DFT results

Compound & Space group & Method & Result \\
\hline
MnCoB & Pnma & r2SCAN meta-GGA & E(lowest collinear) − E(spin spiral) 0.0 meV per magnetic atom; spin rotation per unit length along the spiral propagation direction 0 ° per nm; canting angle from collinear alignment of the spin spiral's closest spins that rotate relative to each other 0.00 degrees; fractional lowering of the spin-twist energy by competing exchange 0.00 % \\
rhombohedral Mg$_{7}$MnV$_{6}$O$_{14}$ & R-3 & r²SCAN+U & E(lowest collinear) − E(spin spiral) 8.6 meV per magnetic atom; spin rotation per unit length along the spiral propagation direction 315 ° per nm; spin-spiral wavelength λ 11 Å; canting angle from collinear alignment of the spin spiral's closest spins that rotate relative to each other 82 degrees \\
CoTiO3 & R-3 & r²SCAN+U & E(lowest collinear) − E(spin spiral) 0.0 meV per magnetic atom; spin rotation per unit length along the spiral propagation direction 0 ° per nm; canting angle from collinear alignment of the spin spiral's closest spins that rotate relative to each other 0.00 degrees; fractional lowering of the spin-twist energy by competing exchange 0.00 % \\
cubic Fe$_{5}$Co$_{3}$ & Im-3m & r2SCAN meta-GGA & E(lowest collinear) − E(spin spiral) 0.0 meV per magnetic atom; fractional lowering of the spin-twist energy by competing exchange 10 %; canting angle from collinear alignment of the spin spiral's closest spins that rotate relative to each other 0.00 degrees; spin rotation per unit length along the spiral propagation direction 0 ° per nm \\
MoPO4 & Cmcm & r²SCAN+U & E(lowest collinear) − E(spin spiral) 0.0 meV per magnetic atom; spin rotation per unit length along the spiral propagation direction 0 ° per nm; canting angle from collinear alignment of the spin spiral's closest spins that rotate relative to each other 0.00 degrees \\
Fe6WO12 & R-3 & r2SCAN meta-GGA & E(lowest collinear) − E(spin spiral) 4.9 meV per magnetic atom; spin rotation per unit length along the spiral propagation direction 291 ° per nm; spin-spiral wavelength λ 12 Å; canting angle from collinear alignment of the spin spiral's closest spins that rotate relative to each other 80 degrees \\
spinel Ni$_{2}$GeO$_{4}$ & - & r²SCAN+U & E(lowest collinear) − E(spin spiral) 0.8 meV per magnetic atom; spin-spiral wavelength λ 10 Å; canting angle from collinear alignment of the spin spiral's closest spins that rotate relative to each other 71 degrees; spin rotation per unit length along the spiral propagation direction 344 ° per nm \\
hexagonal Re$_{3}$Fe$_{4}$Pd & P-6m2 & r2SCAN meta-GGA & E(lowest collinear) − E(spin spiral) 0.0 meV per magnetic atom; spin rotation per unit length along the spiral propagation direction 0 ° per nm; canting angle from collinear alignment of the spin spiral's closest spins that rotate relative to each other 0.00 degrees \\
cubic Ni$_{2}$FeGe & Fm-3m & r2SCAN meta-GGA & E(lowest collinear) − E(spin spiral) 0.0 meV per magnetic atom; spin rotation per unit length along the spiral propagation direction 0 ° per nm; canting angle from collinear alignment of the spin spiral's closest spins that rotate relative to each other 0.00 degrees \\
monoclinic Ca$_{4}$Ni$_{3}$CoSi$_{8}$O$_{24}$ & P2 & r²SCAN+U & E(lowest collinear) − E(spin spiral) 0.0 meV per magnetic atom; fractional lowering of the spin-twist energy by competing exchange 0.00 %; canting angle from collinear alignment of the spin spiral's closest spins that rotate relative to each other 0.00 degrees; spin rotation per unit length along the spiral propagation direction 0 ° per nm \\
monoclinic Fe$_{3}$GaO$_{4}$F$_{4}$ & Pm & r²SCAN+U & E(lowest collinear) − E(spin spiral) 9.2 meV per magnetic atom; spin rotation per unit length along the spiral propagation direction 316 ° per nm; spin-spiral wavelength λ 11 Å; canting angle from collinear alignment of the spin spiral's closest spins that rotate relative to each other 84 degrees \\
Mn3CoAl10 & P63/mmc & r2SCAN meta-GGA & E(lowest collinear) − E(spin spiral) 0.0 meV per magnetic atom; spin rotation per unit length along the spiral propagation direction 0 ° per nm; canting angle from collinear alignment of the spin spiral's closest spins that rotate relative to each other 0.00 degrees \\
Ba4SnIr2O12 & R-3m & r2SCAN meta-GGA & E(lowest collinear) − E(spin spiral) 2.0 meV per magnetic atom; spin rotation per unit length along the spiral propagation direction 193 ° per nm; spin-spiral wavelength λ 19 Å; canting angle from collinear alignment of the spin spiral's closest spins that rotate relative to each other 69 degrees \\
rhombohedral Ti$_{2}$MnFe$_{3}$ & R-3m & r2SCAN meta-GGA & E(lowest collinear) − E(spin spiral) 0.0 meV per magnetic atom; spin rotation per unit length along the spiral propagation direction 0 ° per nm; canting angle from collinear alignment of the spin spiral's closest spins that rotate relative to each other 0.00 degrees; fractional lowering of the spin-twist energy by competing exchange 15 % \\
α-CaCr$_{2}$O$_{4}$ & - & r²SCAN+U & E(lowest collinear) − E(spin spiral) 0.0 meV per magnetic atom; spin rotation per unit length along the spiral propagation direction 0 ° per nm; canting angle from collinear alignment of the spin spiral's closest spins that rotate relative to each other 0.00 degrees; fractional lowering of the spin-twist energy by competing exchange 20 % \\
trigonal MnAs$_{2}$O$_{6}$ & P-31m & r2SCAN meta-GGA & E(lowest collinear) − E(spin spiral) 0.2 meV per magnetic atom \\
orthorhombic MnGaAlTe$_{3}$Se & Pmn2$_{1}$ & r²SCAN+rVV10 & E(lowest collinear) − E(spin spiral) 7.3 meV per magnetic atom; spin rotation per unit length along the spiral propagation direction 271 ° per nm; spin-spiral wavelength λ 13 Å; canting angle from collinear alignment of the spin spiral's closest spins that rotate relative to each other 68 degrees \\
monoclinic Ba$_{3}$IrO$_{6}$ & C2/m & r2SCAN meta-GGA & E(lowest collinear) − E(spin spiral) 1.5 meV per magnetic atom; spin-spiral wavelength λ 20 Å; canting angle from collinear alignment of the spin spiral's closest spins that rotate relative to each other 72 degrees; spin rotation per unit length along the spiral propagation direction 177 ° per nm \\
orthorhombic Mn$_{7}$SiO$_{16}$ & Cmmm & r²SCAN+U & E(lowest collinear) − E(spin spiral) 1.5 meV per magnetic atom; spin rotation per unit length along the spiral propagation direction 242 ° per nm; spin-spiral wavelength λ 15 Å; canting angle from collinear alignment of the spin spiral's closest spins that rotate relative to each other 69 degrees \\
trigonal La$_{5}$GdO$_{8}$ & P3m1 & r2SCAN meta-GGA & E(lowest collinear) − E(spin spiral) 0.0 meV per magnetic atom; spin rotation per unit length along the spiral propagation direction 0 ° per nm; canting angle from collinear alignment of the spin spiral's closest spins that rotate relative to each other 0.00 degrees; fractional lowering of the spin-twist energy by competing exchange 55 % \\
tetragonal FePd$_{2}$Cu & P4/mmm & r2SCAN meta-GGA & E(lowest collinear) − E(spin spiral) 0.0 meV per magnetic atom; spin rotation per unit length along the spiral propagation direction 0 ° per nm; canting angle from collinear alignment of the spin spiral's closest spins that rotate relative to each other 0.00 degrees; fractional lowering of the spin-twist energy by competing exchange 70 % \\
Sr2Cu(PO4)2 & C2/m & r²SCAN+U & E(lowest collinear) − E(spin spiral) 0.0 meV per magnetic atom; canting angle from collinear alignment of the spin spiral's closest spins that rotate relative to each other 0.00 degrees; spin rotation per unit length along the spiral propagation direction 0 ° per nm \\
tetragonal Zn$_{2}$VO(PO$_{4}$)$_{2}$ & I4cm & r²SCAN+U & E(lowest collinear) − E(spin spiral) 0.0 meV per magnetic atom; canting angle from collinear alignment of the spin spiral's closest spins that rotate relative to each other 0.00 degrees; spin rotation per unit length along the spiral propagation direction 0 ° per nm \\
monoclinic Cu$_{4}$FeTiO$_{6}$ & C2/m & r²SCAN+U & E(lowest collinear) − E(spin spiral) 1.9 meV per magnetic atom; spin-spiral wavelength λ 10 Å; canting angle from collinear alignment of the spin spiral's closest spins that rotate relative to each other 70 degrees; spin rotation per unit length along the spiral propagation direction 369 ° per nm \\